[r2SCAN+rVV10] Al1 B2 Bi1 O6 (R-3): net magnetic moment μ = 0.00 Bohr magnetons per atom
[DFT-r2SCAN] Mg2Zr3N5 (C2/m): net magnetic moment μ = 0.00 Bohr magnetons per atom
[DFT-PBEsol] Ag8 Cl48 Cu1 Rb15 Tb8 (Fmm2) (remark: 4f moments left out): net magnetic moment μ = 0.00 Bohr magnetons per atom
[DFT-HSE06] F1 H2 N1 Zn1 (P2_12_12_1): net magnetic moment μ = 0.00 Bohr magnetons per atom